Simulation summary

crystal	functional	remark	total energy per atom referenced to the zinc-blende (B3) structure [meV atom⁻¹]
rock-salt CoN	RPA@r2SCAN	-	144.1
B1 MgS	HISS	doubtful: it includes the strain energy of another functional's geometry	-22.06